## tetragonal ZnIn<sub>2</sub>SnP<sub>4</sub>(110) surface (space group No. 121), ZnSnP<sub>2</sub>-terminated, with P beneath, from the bulk band edges
HSE06 hybrid DFT results
electron affinity (EA): 4.20 eV

## rhombohedral Ba<sub>7</sub>Sn(BO<sub>3</sub>)<sub>6</sub>(11-20) surface (space group No. 148), terminated by a half-occupied layer of Ba<sub>2</sub>O<sub>2</sub>, with Ba beneath, from the bulk band edges
HSE06 hybrid DFT results
electron affinity (EA): -0.87 eV